Calculated properties

| Crystal | System | Functional | Ionization energy [eV] |
|---|---|---|---|
| Sb2SSe2 | freestanding sheet | rev-vdW-DF2 | 5.7 |